Task: estimate the LDA result for a sheet of WTe2.
Answer: electron affinity 3.76 eV

Q: What does PBEsol give for Ni2TiBaSb2(11-20) surface [#160] (4.3 Å thick film)?
A: The electron affinity is 3.17 eV.

Q: What does PBEsol give for a 2D slab of Bi5SbTe9?
A: The electron affinity is 4.42 eV.

Task: estimate the PBE+U result for CoMgO2(100) surface [#31] (9.8 Å thick film) (remark: not the ground state).
Answer: electron affinity 3.11 eV

Q: What does HSE06@PBE give for alpha-gallium oxide(0001) surface [#167] (9.1 Å thick film)?
A: The electron affinity is 3.90 eV.
In experiments on Ga2O3 (β), the electron affinity is 4 eV (bulk).

Task: estimate the optB88-vdW result for In3PAs2(010) surface [#44] (19.2 Å thick film).
Answer: electron affinity 4.63 eV

Task: estimate the r²SCAN0 result for GaInAs2(11-20) surface [#156] (6.2 Å thick film).
Answer: electron affinity 3.80 eV

Q: What does PBE give for the (110) surface of NaNO2 (sodium nitrite) [#44] (8.9 Å thick film)?
A: The electron affinity is 3.22 eV.

Q: What does r²SCAN give for a 2D slab of CrOCl (chromium(III) oxychloride) [#59] (number of layers: 1)?
A: The electron affinity is 4.92 eV.

Task: estimate the HSE06@PBE result for a (0001) film of SiO2 (about 7 Å thick).
Answer: electron affinity 4.52 eV

Q: What does LDA give for hexagonal sodium bismuthide(0001) surface [#194] (4.8 Å thick film)?
A: The electron affinity is 2.72 eV.

Task: estimate the PBEsol result for wurtzite aluminum arsenide(11-20) surface (4.0 Å thick film).
Answer: electron affinity 3.78 eV
Measurements on AlAs (F-43m) find an electron affinity of 3.5 eV (approximate value).

Q: What does PBEsol give for GaInN2(11-20) surface [#156] (8.4 Å thick film)?
A: The electron affinity is 4.69 eV.

Task: estimate the revPBE+D3(BJ) result for tetragonal γ-lithium aluminate(001) surface (9.4 Å thick film).
Answer: electron affinity 2.27 eV

Task: estimate the PBE+D3(BJ) result for zinc-blende gallium phosphide(110) surface (13.5 Å thick film).
Answer: electron affinity 4.30 eV
Measurements on it find an electron affinity of 3.45 eV (single crystal, (110) face, cleaved surface, approximate preliminary value, photoemission).

Task: estimate the PBEsol result for Na3As-type sodium antimonide(0001) surface (19.1 Å thick film).
Answer: electron affinity 2.30 eV
Experiment gives Na3Sb (hexagonal, P63/mmc) an electron affinity of 2.5 eV (n-type photocathode).